DFT results

We ran optB88-vdW//rev-vdW-DF2 on the dissociation step O2(a) → 2 O(a) on Ir(111) bearing an adlayer of 1.9 EtCp per square nanometre (slab area 1.61 × 10⁻¹⁴ cm² per cell) (remark: the same calculation in rev-vdW-DF2 missed its lab check on clean surfaces' barriers; any barrier to entering the layer is left out) and found that its ETS relative to the gas-phase reactant is -1.64 eV.
We ran r2SCAN+rVV10 on pseudomorphic Ni on Co(0001) (3 monolayers) and found that its E_vac − EF is 4.93 eV, its shortest bond from the contact layer to a substrate Co atom is 2.47 angstrom, its atoms-in-molecules (AIM) charge per atom of the first layer is -0.07 e, its abs(ms) per atom in the topmost layer, Hirshfeld partitioning is 0.81 Bohr magnetons and its d-band center of the top layer relative to the Fermi level is -1.85 eV.
We ran LAK on r2SCAN geometries on a Ga atom (neighbours O at 1.79, 1.83 and 1.88 Å; H at 1.57 Å; nearest metal Ga at 3.00 Å; 1.57 Å from the defect) at interstitial H (charge -1; as H on metal; nearest metals Ga at 1.6 Å, In at 2.3 Å, Zn at 2.7 Å, Ga at 3.0 Å and Ga at 3.0 Å) in amorphous InGaZnO4 of low density (4.75 g/cm³) (remark: such values missed their lab check; a learned potential made the glass; usually not the lowest form at this charge; includes a lasting rearrangement of the glass) and found that its ⁷¹Ga NMR quadrupolar coupling parameter C_Q is 21.6 MHz and its η (EFG) is 0.82.
We ran r2SCAN+rVV10//rev-vdW-DF2 on SiCl2F2 adsorbed on Si-terminated tetragonal WSi2(112) (remark: the same calculation in rev-vdW-DF2 missed its lab check) and found that its Ead (negative = bound) is -0.34 eV and its formation energy ΔEf with respect to gaseous HF, SiH4, HCl and H2 is -4.76 eV.
We ran RPBE ΔSCF on r2SCAN+rVV10 geometries on a C atom (in C5H7O2; bonded to H and 2 C) of reacted acetylacetone (enol) (split into C5H7O2 (on Mo) and H (on Mo)) on Mo(110) with one threefold-site O atom per two top-layer Mo atoms (2×1 periodicity) (coverage = 0.89/nm2) (remark: not checked against measurements; other products may be lower) and found that its core-level C 1s binding-energy shift (relative to C bonded to H and 2 C in gaseous Hacac, after adding the adsorbate-free surface's work function) is -0.98 eV.
We ran HSE06 (relaxed in HSE06) + transition-state theory with r2SCAN prefactors on hydrogen interstitial (H_i) in amorphous In-Ga oxide with In:Ga = 1:1 (N = 180 atoms, sample 7) (remark: a learned potential made the glass; the activation energy is too high, to judge by measurements) and found that its Ea from an Arrhenius fit of the defect diffusivity over 100–400 °C, charge state +1 is 1.64 eV and its log D0 (base 10, D0 in cm²/s) from the Arrhenius relation D = D0 exp(-Ea/kT), q = +1, 100 to 400 °C is -0.8.
We ran transition-state theory on PBE0-D3(BJ) on the gas-phase reaction Sr(C5Me5)2 + H2O → Sr(C5Me5)(OH) + C5Me5H (remark: not checked against measurements; the saddle lies below the separated products; the reactants first form a complex; the barrier from the reactants' complex may be much higher) and found that its log10 of the rate per molecule in s⁻¹ at a co-reactant partial pressure of 100 Pa and 200 °C is 3.0, its log10 of the rate per molecule in s⁻¹ at a co-reactant partial pressure of 100 Pa and 300 °C is 3.0 and its log10 of the rate per molecule in s⁻¹ at a co-reactant partial pressure of 100 Pa and 400 °C is 3.0.
When the reaction N-H* + PH2(tBu) → N-PH2* + isobutane (PH2(tBu) = (tert-butyl)phosphine) on amorphous Si3N4 with 4.3 NH2 and 4.3 NH per nm² (1.16 nm² cell) is calculated with r2SCAN+rVV10 (remark: this method missed its lab check on barriers; its edge-sharing tetrahedra may be unusually reactive; one patch of a glass that a learned potential made; the slab has a lower form), the surface reaction barrier starting from the adsorbed state is 2.73 eV and the transition-state energy referenced to the reactants at infinite separation is 2.20 eV.
When a C atom (bonded to H and 2 C) of gaseous (hexafluoroacetylacetonato)(vinyltrimethylsilane)copper (Cu(hfac)(vtms)) (free gas-phase molecule) is calculated with HSE06 ΔSCF on r2SCAN+rVV10 geometries (remark: its lab check passed, but lacked some of these elements), the C 1s binding energy (referenced to the vacuum level, calibrated to one measured line) is 290.73 eV and the C 1s binding energy shift relative to C bonded to 4 H in gas-phase CH4 is -0.11 eV.
When the gas-phase dissociation ReO3Me⁺ (rearranged) → ReO2Me⁺ + O is calculated with ωB97M-V//ωB97X-D3(BJ) (remark: not checked against measurements), the reaction energy for dissociation at 0 K is 5.19 eV.
We ran transition-state theory on optB88-vdW//r2SCAN+rVV10 on the reaction [C2H6N]* + HfCl4 → Cl* + [C2H6N]HfCl3* at a full inhibitor layer of (dimethylamino)trimethylsilane (bound by SiMe3(NMe2) → SiC3H9* + C2H6N*; 0.8 per nm²) on bare amorphous HfO2 surface (cell footprint 1.19 nm², gas pressure set to 10 Pa) (remark: not checked against measurements; a higher saddle may lie on the way; an upper limit; in the adsorbed product the ligand only bridges to the surface; one patch of a glass that a learned potential made; other bonds change too; with estimated vibrations) and found that its log10 of the net rate per site in s⁻¹ at 150 °C, ignoring competing reactions is 4.2, its log10 of the net rate per site in s⁻¹ at 250 °C, ignoring competing reactions is 4.1 and its log10 of the net rate per site in s⁻¹ at 350 °C, ignoring competing reactions is 4.1.
We ran DFT-r2SCAN on substitutional W on the Si site (W_Si) in niobium disilicide (NbSi2) (P6_222, No. 180) (remark: not checked against measurements) and found that its relative formation energy of W (most stable site = 0) under extreme Nb-rich conditions, at which a native defect forms at no energy cost is 0.00 eV, its relative formation energy of W (most stable site = 0) under extreme Si-rich conditions, at which a native defect forms at no energy cost is 6.63 eV and its formation energy relative to the most stable W site, at the midpoint of the chemical potential range is 3.23 eV.
We ran DFT-HSE06 on substitutional In on the Zr site (In_Zr) in t-zirconium dioxide (remark: this charge state isn't settled) and found that its nearest-neighbour In–O distance, charge state +1 is 2.09 angstrom, its off-center displacement of In (charge state +1) is 0.04 angstrom, its nearest-neighbour In–O distance, charge state -1 is 2.11 angstrom, its off-center displacement of In (charge state -1) is 0.01 angstrom, its nearest-neighbour In–O distance, charge state -3 is 2.45 angstrom and its off-center displacement of In (charge state -3) is 0.00 angstrom.
We ran DD-PBE0 on HSE06 geometries on Cl on N's site in wurtzite AlN (P63mc) (charge +1, spin 1/2, about Cs symmetry, nucleus: Al with 3 N at 1.85 to 1.87 Å, 1 Cl at 2.46 Å and 2 Al at 2.59 to 2.60 Å, with the most spin) and found that its quadrupole coupling constant CQ(²⁷Al) is 10.8 MHz and its net unpaired spin inside the atomic Voronoi polyhedron is 0.312 electrons.
We ran harmonic transition-state theory on r2SCAN+rVV10//rev-vdW-DF2 on *SiF3 → *SiF2 + *F on TaSi2(10-12) (Si-terminated) (remark: the same calculation in rev-vdW-DF2 missed its lab check on barriers) and found that its log10(kf/s⁻¹) at 200 °C is 8.1, its log10(kf/s⁻¹) at 300 °C is 9.1 and its log10(kf/s⁻¹) at 400 °C is 9.8.
When Al-doped tetragonal (P42/nmc) HfO2 with Al on 12.5% of cation sites and compensating vacancies on 3.12% of O sites (zero pressure, one Hf28Al4O62 SQS) is calculated with DFT-PBEsol (remark: the same calculation in r2SCAN+rVV10 missed its lab check; a more distorted form of the stress-free polar phase is lower; the tetragonal cell is distorted, and is tetragonal only on average), the total energy relative to the ferroelectric orthorhombic phase (Pca21) is -45.7 meV per formula unit.
We ran r2SCAN+rVV10 on a C atom (in C10H24MoN3; bonded to 3 H and N; one of 2 alike) of the adsorbed product of the step Si-H* + Mo(NtBu)2(NMe2)2 → Si-Mo(NtBu)2(NMe2)* + HNMe2 on H–Si(100)(2×1) with one Si–H bond per dimer atom (coverage = 0.85/nm2) (remark: the product may have lower forms) and found that its minimum C–H bond length is 1.09 angstrom, its longest C-H bond distance is 1.10 angstrom, its r(C-N) is 1.45 angstrom and its vertical offset Δz from the highest non-H atom of the pre-adsorption surface is 3.5 angstrom.
When a C atom (bonded to H and 2 C; one of 2 alike) of gaseous bis(acetylacetonato)zinc (Zn(acac)2) (free gas-phase molecule) is calculated with PBEsol ΔSCF on r2SCAN+rVV10 geometries (remark: its lab check passed, but lacked some of these elements), the C 1s binding energy (referenced to the vacuum level, calibrated to one measured line) is 289.74 eV and the C 1s binding energy shift relative to C bonded to 4 H in gas-phase CH4 is -1.10 eV.
We ran transition-state theory on optB88-vdW//r2SCAN+rVV10 on the reaction MoO2Cl2 → MoO2Cl* + Cl* at a full inhibitor layer of butanal (bound by butanal → C4H7O* + H*; 3.8 per nm²), less one molecule per cell, on clean C54-TiSi2(001) (cell footprint 1.57 nm², gas pressure set to 10 Pa) (remark: not checked against measurements; an unconfirmed saddle; other bonds change too; the inhibitors move aside, over an unknown barrier; the product can fall back, so it assumes a further step that takes 1 s; the slab has a lower form; with estimated vibrations) and found that its log10 of the net rate per site in s⁻¹ at 250 °C, ignoring competing reactions is 4.2, its log10 of the net rate per site in s⁻¹ at 400 °C, ignoring competing reactions is 4.0 and its log10 of the net rate per site in s⁻¹ at 550 °C, ignoring competing reactions is 3.5.
We ran B2GP-PLYP-D3(BJ)//ωB97X-D3(BJ) on the electron-induced loss of a singly charged oxygen cation from gas-phase ReO3F leaving neutral ReO2F and 2 free electrons (remark: not checked against measurements) and found that its Eth (thermochemical, 0 K) is 19.77 eV.
When the aqueous-phase oxidation of In(OH)2(H2O)-PH2 (a cluster representing InP) at the In-P bond by the HO2⁻ ion (3 additional explicit water molecules, 1 M etchant, stepwise oxidation) is calculated with r2SCAN-D4/SMD//B3LYP-D4 (remark: this method missed its lab check; includes the metal's uptake of water; the metal may hold too few waters), the Gibbs energy of the third intermediate relative to the separated reactants (with the bond whole and a new group other than water on the metal after the oxidant has split, 25 °C) is -325.3 kJ/mol, the Gibbs free energy of the fourth transition state (In-P bond cleavage) relative to the separated reactants at 25 °C is -313.5 kJ mol⁻¹ and the Gibbs free energy of the product complex relative to the separated reactants at 25 °C is -337.1 kJ mol⁻¹.
We ran RPBE on rescaled r2SCAN geometries on an unsupported 0.67-nm-thick nanosheet with (110) faces, made of rhodium metal (Rh) (Fm-3m, No. 225) (5 layers of atoms, upper face decorated with ordered oxygen adatoms (9.8 nm⁻²), J ∥ [001], T = 300 K) (remark: not checked against measurements; functionals differ widely on its moments) and found that its Sharvin conductance per width GSh/W at a Fermi-level offset of -0.2 eV is 8.27 G₀/nm, its Sharvin conductance per width GSh/W at a Fermi-level offset of -0.1 eV is 7.64 G₀/nm, its Sharvin conductance per width GSh/W at a Fermi-level offset of +0.1 eV is 7.96 G₀/nm and its Sharvin conductance per width GSh/W at a Fermi-level offset of +0.2 eV is 8.23 G₀/nm.
When the reaction Ga(C2H5)3(g) → Ga(C2H5)2* + C2H5* (dissociative adsorption) at the two atoms of one dimer (bare As and bare As) on clean GaAs(001)-β2(2×4) (the dimer is a top one, 2.55 nm² cell) is calculated with rev-vdW-DF2//r2SCAN+rVV10 (remark: r2SCAN+rVV10 missed its lab check on barriers), the barrier height referenced to the adsorbed state is 1.12 eV, the apparent barrier referenced to separated reactants is 0.38 eV, the reverse reaction barrier is 1.75 eV and the energetic span of the reaction path (largest rise from any state to a later one) is 1.12 eV.
When the gas-phase dissociative ionization e⁻ + HfH(NMe2)3 → HfH(NMe2)2 + NMe2⁺ + 2 e⁻ is calculated with PBE0-D3(BJ)//ωB97X-D3(BJ) (remark: not checked against measurements; a ground state's spin is unsure; the ion is taken intact, though it has a lower isomer), the Eth (thermochemical, 0 K) is 12.80 eV.
When an S atom (in CH3O2S; bonded to 2 O and C, and to Co of the surface) of reacted MeSO3H (split into CH3O2S (on Co) and OH (on Co)) on pristine Co(0001) (coverage = 1.19/nm2) is calculated with PBEsol ΔSCF on r2SCAN+rVV10 geometries (remark: its lab check passed, but had no case like this; other products may be lower), the S 2p3/2 core-level binding energy relative to EF (calibrated against one experimental peak) is 165.98 eV.
When Ti-for-Hf substitution at the (100)-plane 180° ferroelectric domain wall in o-phase (Pca2_1) HfO2 (defect at (0, 0, 0) of the nonpolar prototype cell, charge state 0, one per 51 Å² of a wall that preserves the tetragonal pattern and polar-layer registry) is calculated with PBEsol on r2SCAN+rVV10 geometries (remark: not checked against measurements), the absolute difference in defect energy between the two domains is 0.001 eV.
When the reaction [Ru(H2O)6]³⁺ + H2NSO3⁻ ⇌ [Ru(H2NSO3)(H2O)5]²⁺ + H2O in aqueous solution (ligand, in any protonation state: sulfamate) is calculated with ωB97M-V/C-PCM//B3LYP-D4 with no outer waters (remark: the same calculation in ωB97M-V/SMD missed its lab check), the log10 of the association constant at 25 °C is 16.1.
When Hf on Si's site next to a vacancy of O in α-quartz SiO2 (P3221) (charge +1, spin 1/2, about C1 symmetry, nucleus: O with 1 Si at 1.63 Å and 1 Hf at 1.88 Å, 4.57 Å from the atom with the most spin) is calculated with DFT-HSE06 (remark: this charge is never the stable one), the principal component of A(¹⁷O) with the smallest absolute value is -0.90 MHz, the principal component of A(¹⁷O) with the second-largest magnitude is -1.53 MHz, the largest-magnitude principal value of the ¹⁷O hyperfine tensor is -8.79 MHz and the core-polarization contribution to the ¹⁷O isotropic hyperfine coupling constant is 1.94 MHz.
When wz-AlN with In on 8.33% of all cation sites, ordered into alternate cation layers along c (zero stress, Al44In4N48 supercell, lowest-energy unconstrained polarization switching path found for 48 formula units) is calculated with r2SCAN+rVV10, the volume per cation site at the transition state is 21.92 Å3, the c/a (TS) is 1.620 and the calculated E_gap (at the transition state) is 3.68 eV.
We ran DFT-HSE06 on intralayer O interstitial in free-standing monolayer 2H-MoTe2 (remark: such sites, shapes and spins missed their lab check) and found that its overall spin moment when the charge is +1 is 1 Bohr magnetons, its nearest-neighbour O–Mo distance in charge state +1 is 2.11 angstrom, its Bader charge of O for the defect in charge state +1 is -1.08 e, its overall spin moment when the charge is 0 is 0.0 Bohr magnetons, its nearest-neighbour O–Mo distance in charge state 0 is 2.07 angstrom and its Bader charge of O for the defect in charge state 0 is -1.21 e.
We ran r2SCAN+rVV10//rev-vdW-DF2 on Si(CH3)3(N(CH3)2) adsorbed on the W (110) facet (remark: the same calculation in rev-vdW-DF2 missed its lab check on binding energies) and found that its harmonic free energy of adsorption at 10 Pa and 200 °C is 0.04 eV, its harmonic free energy of adsorption at 10 Pa and 300 °C is 0.33 eV and its harmonic free energy of adsorption at 10 Pa and 400 °C is 0.63 eV.
When substitutional S on the C site (S_C) in 4H-silicon carbide (P6_3mc, No. 186) (4H polytype, charge 0, on the C site with 4 Si at 1.88 to 1.90 Å, atom: S with 4 Si at 2.16 to 2.49 Å, part of the defect) is calculated with r2SCAN ΔSCF (remark: such values missed their lab check, which had only other elements), the S 2p BE shift referenced to the sulfur-on-carbon defect with charge +2 is -1.43 eV, the S 2p BE shift due to initial-state effects, relative to the S-on-C defect at q = +2 is -1.42 eV and the final-state contribution to the S 2p core-level shift relative to S on the C site in charge state +2 is -0.01 eV.